La4Se3S (Pm-3m); r2SCAN; near-Fermi-level density of states (DOS, window half-width ≈ 0.4 eV): 0.584 states/eV per atom
HfTiO4 (hafnium titanium oxide) (P4/nbm); PBEsol; total (electronic + ionic) dielectric constant: 33.2 [expt.: HfTiO4 (Pbcn): static permittivity 33.3 (ceramic, quenched (high) form)]
Ga5PAs4(11-20) surface (R3m), 6.0 Å thick; LAK; conduction band minimum below the vacuum level: 4.71 eV
Ta2WS6 (tantalum tungsten sulfide) (Cm); optB88-vdW (remark: doubtful: it includes the strain energy of another functional's geometry); E_f: -1.20 eV atom⁻¹